DFT results

DFT-LDA run on C₂NbSi (P3̄m1, #164) finished: density of states within about 0.2 eV of the Fermi energy = 0.197 states/eV per atom
GGA-PBEsol run on Ag₂MgS₄Si (I4̄, #82), +1.5% biaxial strain parallel to (001) finished: out-of-plane strain ε⊥ for the (001) orientation = -2.196 %
PBE+U run on Eu₂Mg₆Ni₉Y (P6/mmm, #191) finished: a = 9.221 Å, cell length c = 4.177 Å
GGA-PBEsol run on Sn2Si3CGe4 (R3m) finished: volume per atom = 21.7 Å3/atom
GGA-PBEsol run on GaAlSb2 (P3m1) finished: a = 4.329 Å, cell length c = 7.136 Å, D_calc = 4.877 g/cm^3, average nearest-neighbor distance = 2.656 Å
GGA-PBE run on O₆SnSr₂Zr (Amm2, #38), under an applied pressure of 2 GPa finished: electron effective mass m* = 0.32 m0
PBE+D3(BJ) run on MoAs2 (I4/mmm) finished: D_calc = 8.672 g/cm^3, average nearest-neighbor distance = 2.733 Å, a = 3.345 Å, cell length c = 8.414 Å, mean distance d_avg of the 8 nearest atoms from the Mo site = 2.733 Å
GGA-PBEsol run on ZnMg (P4/mmm) finished: bulk modulus K = 56 GPa